First-principles data

| Compound | System | Functional | Shortest non-bonded adsorbate B to surface F distance [Å] | Maximum change in B–F bond length upon adsorption [Å] |
|---|---|---|---|---|
| BF3 adsorbed on α-cristobalite SiO2(101) with 4.9 F per nm² | coverage 0.61 per nm², intact | r²SCAN+rVV10 | 2.54 | 0.010 |